First-principles data

compound	space group	theory	remark	ΔHf [eV/atom]
C6H28N6S6Si2	P-1	DFT (PBEsol)	-	-0.4
SnCoPd2	F-43m	BEEF-vdW	-	-0.2
scandium(III) selenide (Sc2Se3)	Immm	hybrid DFT (HSE06)	-	-1.5
Nb2MnAu9	P4/mmm	OFR2	doubtful: it includes the strain energy of another functional's geometry	0.1
Y2CI2	P-3m1	DFT (LDA)	doubtful: it includes the strain energy of another functional's geometry	-1.3
AgCS3	R-3c	hybrid DFT (HSE06)	doubtful: it includes the strain energy of another functional's geometry	0.3
AuCa2O2Cl	R-3m	MACE-MPA-0+D3(BJ) (machine-learned potential)	-	-2.3
BiSnIn	I4mm	DFT (LDA)	doubtful: it includes the strain energy of another functional's geometry	0.1
HfSn2PtTe8	P2/m	r2SCAN+D3(BJ)	-	-0.4
TiGeO4	Cmmm	DFT (r2SCAN)	-	-2.6
Ta3BaO8	P21/m	DFT (PBEsol)	-	-2.8
PbCu2SiTe4	I222	PET-OMat-S (machine-learned potential)	-	-0.1
ZnNi2Y	Pmma	hybrid DFT (HSE06)	doubtful: it includes the strain energy of another functional's geometry	-0.4
In3CuAs2Se2	P-4m2	DFT (LDA)	-	-0.3
NbLaSrBaO6	Cm	DFT (LDA)	doubtful: it includes the strain energy of another functional's geometry	-3.4
NiPb2F6	P-3m1	hybrid DFT (HSE06)	-	-2.4
Co3Hf2Si	P63/mmc	hybrid DFT (HSE06)	-	-0.3
CuOCl	Pna21	SevenNet-l3i5+D3(BJ) (machine-learned potential)	-	-0.4
Ti2Ir2Co2MgGa	P-4m2	DFT (PBEsol)	-	-0.6
Hf2CaSrO6	P4/mmm	DFT (r2SCAN)	-	-3.7
Ga4SbBi3	R3m	DFT (r2SCAN)	-	-0.1
Be2Cd3Se4Te	R3m	r2SCAN+rVV10	-	-0.6
Zn5HgSTe3Se2	Pm	PET-OMat-S (machine-learned potential)	-	-0.5
AsSb2Se4	R-3m	TM	doubtful: it includes the strain energy of another functional's geometry	-0.1